First-principles data

amorphous InGaZnO$_4$ with 6.9 × 10¹⁴ OH groups/cm², reaction O-H* + Zr(NMe2)4 → O-Zr(NMe2)3* + HNMe2 (first ligand exchange), slab area 1.16 nm² per cell | r2SCAN+rVV10 (remark: one patch of a glass that a learned potential made) | length of the new zirconium–oxygen bond in the reaction product 2.14 Å